Computed values

Formula, Symmetry, System, Method, Remark, "Nearest-neighbour As–Si distance, charge state 0 [Å]", Magnitude of the As displacement from its lattice site for defect charge 0 [Å], "Nearest-neighbour As–Si distance, charge state -2 [Å]", Magnitude of the As displacement from its lattice site for defect charge -2 [Å], "Nearest-neighbour As–Si distance, charge state -4 [Å]", Magnitude of the As displacement from its lattice site for defect charge -4 [Å]
beta-N4Si3, "P6_3/m, No. 176", "point defect As_N, on the 6h site with 3 Si neighbours at a mean 1.74 Å", DD-RSH-CAM, this charge state isn't settled, 2.15, 0.89, 2.20, 0.90, 2.37, 2.04